First-principles data

formula, space group, system, method, shortest Ni–As interatomic distance [Å], spring constant for stretching between nickel and the closest arsenic atom [eV/Å²], Ni–As distance (2nd to 4th nearest As atoms) [Å], Ni–As stretching force constant for the 2nd to 4th nearest As atoms [eV/Å²]
cubic boron arsenide, #216, "substitutional nickel impurity at the boron site (NiB), q = -1, spin state 2S = 2", DFT (r2SCAN), 2.20, 11.7, 2.21, 10.6